Simulation summary

Q: What does vdW-DF-C09 give for Ca₃SeC₃ [Cmmm] (+1.5% uniaxial strain along [010])?
A: The lowest optical phonon at the zone centre (negative if imaginary) is 28.57 cm⁻¹.

Task: estimate the PET-OMat-S (machine-learned potential) result for A15 Zr₃Au.
Answer: lowest optical phonon at the zone centre (negative if imaginary) 83.18 cm⁻¹

Task: estimate the r2SCAN result for Ge₆SiC [R3m] (+1% uniaxial strain along [0001], other dimensions held).
Answer: lowest optical phonon at the zone centre (negative if imaginary) 60.27 cm⁻¹

Q: What does PBEsol give for HfO₂ [Pca2₁]?
A: The lowest optical phonon at the zone centre (negative if imaginary) is 120.0 cm⁻¹, the mean lattice thermal conductivity at 300 K is 11.42 W/(m K) and the mean lattice thermal conductivity at 300 K with a single isotope of each element is 11.46 W/(m K).
Experimentally, HfO2 (monoclinic, P21/c) has a thermal conductivity of 1.14 W/(m K).

Q: What does rVV10 give for P [P2/m] (+1% uniaxial strain along [010], other dimensions held)?
A: The lowest optical phonon at the zone centre (negative if imaginary) is 146.7 cm⁻¹.

Task: estimate the PBEsol+SOC result for KAg₃SnSe₄ [P4̄3m].
Answer: lowest optical phonon at the zone centre (negative if imaginary) 20.48 cm⁻¹

Q: What does r2SCAN give for Mg₂Zn₃S₂Se₃ [R3m]?
A: The lowest optical phonon at the zone centre (negative if imaginary) is 37.84 cm⁻¹, the mean electronic relative permittivity is 5.172, the long-wavelength refractive index (mean over directions) is 2.274 and the birefringence (extraordinary less ordinary index) is -0.052.

Q: What does PBEsol give for ZrPt₄Sn [F4̄3m]?
A: The lowest optical phonon at the zone centre (negative if imaginary) is -81.34 cm⁻¹.

Task: estimate the PBEsol result for CdLa₃O [Pm3̄m] (+2% uniaxial strain along [110], other dimensions held).
Answer: lowest optical phonon at the zone centre (negative if imaginary) 67.19 cm⁻¹

Q: What does PET-MAD-S 1.6 (machine-learned potential) give for GeSi6C [P3m1] (+1.5% biaxial strain in the (0001) plane)?
A: The lowest optical phonon at the zone centre (negative if imaginary) is 84.13 cm⁻¹.

Task: estimate the MACE-MPA-0 (machine-learned potential) result for ScPd4ZnGa2 [P4/mmm] (remark: doubtful: it relaxed to a cell whose proportions differ from the given one's by over 8%).
Answer: lowest optical phonon at the zone centre (negative if imaginary) 77.24 cm⁻¹

Q: What does PET-MAD-S 1.6 (machine-learned potential) give for Ti₂MoAu [P4/mmm]?
A: The lowest optical phonon at the zone centre (negative if imaginary) is 114.7 cm⁻¹.

Q: What does SevenNet-0 (machine-learned potential) give for Ca3LaFe4C4 [I4mm] (-1% biaxial strain in the (100) plane)?
A: The lowest optical phonon at the zone centre (negative if imaginary) is 64.56 cm⁻¹.

Q: What does PBEsol give for LaZr₂NbO₈ [I4̄]?
A: The lowest optical phonon at the zone centre (negative if imaginary) is 77.91 cm⁻¹, the mean electronic relative permittivity is 5.395, the long-wavelength refractive index (mean over directions) is 2.323 and the birefringence (extraordinary less ordinary index) is -0.020.

Q: What does r2SCAN give for MgSe [R3m] (+1.6% uniaxial strain along [1-100], other dimensions held)?
A: The lowest optical phonon at the zone centre (negative if imaginary) is 53.83 cm⁻¹.

Task: estimate the PBEsol result for CsNaBr₂ [R3̄m] (at 3 GPa).
Answer: lowest optical phonon at the zone centre (negative if imaginary) 76.89 cm⁻¹, mean electronic relative permittivity 3.125, long-wavelength refractive index (mean over directions) 1.768 and birefringence (extraordinary less ordinary index) 0.047